Crystal & Symmetry & Case & Method & Remark & Result \\
\hline
N$_{2}$ScY & P3m1, No. 156 & cadmium atom occupying a scandium lattice site (site 2 of 3), 1 in 9 & DFT-PBEsol & doubtful & total spin magnetic moment of the cell 0.261 μB; maximum local spin moment 0.009 μB \\
AsCa$_{2}$H & P4/mmm, No. 123 & neutral native arsenic interstitial, 32-atom cell & optB88-vdW & doubtful: the moment doesn't fit the electron count, so bands are partly filled on this k-mesh & total spin magnetic moment of the cell 0.622 μB; maximum local spin moment 0.182 μB \\
tetragonal Li3AgBe4P4 & I4mm, #107 & neutral vacancy on the P sublattice (VP) (site 2 of 3), supercell of 24 atoms & DFT-PBE & doubtful & total spin magnetic moment of the cell 0.032 μB; maximum local spin moment 0.001 μB \\
ScHO2 & Cmc21 & N substituting for O (3-fold site), 25% N & DFT-r2SCAN & - & total spin magnetic moment of the cell 1 μB; maximum local spin moment 0.233 μB \\
ordered W$_{0.5}$Mo$_{0.5}$Te$_{2}$ & P$\bar{6}$m2, No. 187 & iron atom occupying a molybdenum lattice site, 1 in 4 & vdW-DF-C09 & - & total spin magnetic moment of the cell 2 μB; maximum local spin moment 2.074 μB \\
alpha-silicon nitride & P31c, No. 159 & neutral vacancy on the silicon sublattice (site 2 of 2), 28-atom cell & PBE+D3(BJ) & doubtful: the cell, or its vacuum, may be too small for this result & total spin magnetic moment of the cell 0.000 μB; maximum local spin moment 0.000 μB \\
GaAlAs2 & Cm & neutral Ga vacancy (site 2 of 3), 36-atom cell & DFT (LDA) & doubtful: the moment doesn't fit the electron count, so bands are partly filled on this k-mesh & total spin magnetic moment of the cell 0.862 μB; maximum local spin moment 0.105 μB \\
CrOBr & Pmmn & neutral Br vacancy, 24-atom cell & DFT (LDA) & - & total spin magnetic moment of the cell 25 μB; maximum local spin moment 3.491 μB \\
HfTiCl8 & P2 & S substituting for Cl (site 4 of 4), 1 in 24 & optB88-vdW & - & total spin magnetic moment of the cell 1 μB; maximum local spin moment 0.767 μB \\
ordered Hg$_{0.4}$Zn$_{0.6}$S$_{0.4}$Te$_{0.6}$ & Cm, No. 8 & neutral vacancy on the sulfur sublattice (next to 4 Hg), 30-atom cell & DFT-PBEsol & doubtful & total spin magnetic moment of the cell 0.218 μB; maximum local spin moment 0.018 μB \\
ordered SrHf$_{0.5}$Ti$_{0.5}$O$_{3}$ & I4/m, No. 87 & neutral vacancy on the strontium sublattice, 40-atom cell & HSEsol & doubtful & total spin magnetic moment of the cell 2 μB \\
ordered Cd$_{0.4}$Hg$_{0.2}$Zn$_{0.4}$S & R3m, No. 160 & copper atom occupying a zinc lattice site (site 2 of 2), 1 in 8 & r2SCAN+D3(BJ) & doubtful: the moment doesn't fit the electron count, so bands are partly filled on this k-mesh & total spin magnetic moment of the cell 0.900 μB; maximum local spin moment 0.378 μB \\
H$_{3}$ISr$_{2}$ & P$\bar{3}$m1, No. 164 & neutral copper interstitial, 24-atom cell & r2SCAN+D3(BJ) & doubtful: the moment doesn't fit the electron count, so bands are partly filled on this k-mesh & total spin magnetic moment of the cell 0.759 μB; maximum local spin moment 0.075 μB \\
Ge$_{2}$N$_{4}$Si & Cc, No. 9 & indium atom occupying a germanium lattice site (site 1 of 2), 1 in 8 & DFT (LDA) & - & total spin magnetic moment of the cell 1 μB; maximum local spin moment 0.182 μB \\
BrCl$_{5}$Na$_{6}$ & P2/m, No. 10 & neutral vacancy on the sodium sublattice (site 3 of 4), 24-atom cell & RPBE & - & total spin magnetic moment of the cell 1 μB; maximum local spin moment 0.157 μB \\
rutile-type vanadium(II) fluoride & - & neutral hydrogen interstitial, 24-atom cell & DFT-PBE & - & total spin magnetic moment of the cell 23 μB \\
matlockite-type ClFSr & P4/nmm, No. 129 & oxygen atom occupying a fluorine lattice site, 12.5% O & PBEsol+SOC & - & total spin magnetic moment of the cell 0.999 μB; maximum local spin moment 0.745 μB \\
boron nitride & P$\bar{6}$m2, No. 187 & sulfur atom occupying a nitrogen lattice site (site 2 of 2), 1 in 18 & rev-vdW-DF2 & - & total spin magnetic moment of the cell 1 μB; maximum local spin moment 0.088 μB \\
BaH$_{2}$Te$_{2}$Ti & Pmm2, No. 25 & neutral vacancy on the hydrogen sublattice (1-fold site), under +0.75% of biaxial strain in the (100) plane (on the ordered crystal's own axes), 24-atom cell & DFT (LDA) & - & total spin magnetic moment of the cell 0.999 μB; maximum local spin moment 0.473 μB \\
ordered ZnS$_{0.5}$Se$_{0.5}$ & P3m1, No. 156 & iron atom occupying a zinc lattice site (next to 3 S and 1 Se), under +3% of biaxial strain in the (0001) plane, 1 in 18 & DFT-r2SCAN & - & total spin magnetic moment of the cell 4 μB; maximum local spin moment 3.485 μB \\
rock-salt LiCl & Fm-3m & S substituting for Cl, 1 in 27 & DFT-PBEsol & - & total spin magnetic moment of the cell 1 μB; maximum local spin moment 0.382 μB \\
scheelite-type lead molybdate & - & tantalum atom occupying a molybdenum lattice site, 1 in 4 & DFT-PBEsol & doubtful: the moment doesn't fit the electron count, so bands are partly filled on this k-mesh & total spin magnetic moment of the cell 0.552 μB; maximum local spin moment 0.046 μB \\
CdHg2S3 & P3m1 & neutral Hg vacancy (site 1 of 2), 24-atom cell & r2SCAN+rVV10 & doubtful: the moment doesn't fit the electron count, so bands are partly filled on this k-mesh & total spin magnetic moment of the cell 0.967 μB; maximum local spin moment 0.101 μB \\
Ga5PAs4 & R3m & Sn substituting for P, 1 in 4 & DFT (LDA) & doubtful & total spin magnetic moment of the cell 0.353 μB; maximum local spin moment 0.089 μB \\